Computed values

Task: estimate the HSEsol result for a CsGaHg2Te4(001) slab (I222) (4.7 Å thick film).
Answer: ionization potential 5.70 eV

Task: estimate the RPA@r2SCAN result for In2NbO8V (I-4).
Answer: formation energy -2.24 eV/atom

Q: What does TM give for neutral interstitial H (H_i) in AgCl6Fr2Sb (Fm-3m) (30-atom simulation cell)?
A: The net spin moment of the cell is 1 μB.

Task: estimate the DFT (r2SCAN) result for a Hf substitutional on Zr (HfZr) in Ga2Zr (Cmmm) (doped with 25% hafnium).
Answer: lattice constant a 3.971 Å, lattice constant b 12.88 Å, lattice constant c 4.120 Å, mean distance from the doped site to its 12 nearest neighbours 2.934 Å and change in volume per atom -0.822 %

Q: What does DFT-PBEsol give for a Ta substitutional on Hf (TaHf) in Ba2HfSe4 (P2_1/m) (1 out of 4) (remark: doubtful: the moment doesn't fit the electron count, so bands are partly filled on this k-mesh)?
A: The net spin moment of the cell is 0.667 μB and the largest spin moment on one atom is 0.253 μB.

Q: What does DFT (r2SCAN) give for Cd substituting for In in InGa3P4 (Amm2) (1 in 4)?
A: The lattice constant a is 3.907 Å, the lattice constant b is 7.876 Å, the lattice constant c is 11.20 Å, the mean distance from the doped site to its 4 nearest neighbours is 2.493 Å and the change in volume per atom is -0.275 %.

Task: estimate the hybrid DFT (HSE06) result for neutral interstitial Ar (Ar_i) in AlAuS2 (R-3m) (pure-element reservoirs, 64-atom supercell) (remark: doubtful: it includes the strain energy of another functional's geometry).
Answer: formation energy 3.03 eV

Q: What does hybrid DFT (HSE06) give for CsTe2Ti (C2/c)?
A: The elastic Debye temperature is 108.3 K.